Simulation summary

According to DD-r2SCAN, a silicon vacancy defect in Si2N2O [Cmc21, orthorhombic] (total magnetic moment 0 μB for q = 0 and 1 μB for q = -1, metastable configuration at q = -1) (remark: one charge is never the lowest (negative U)) has a mass-weighted displacement ΔQ between charge states 0 and -1 of 1.25 amu^½ Å and a largest shift in atomic position between the relaxed 0 and -1 charge states of 0.11 Å.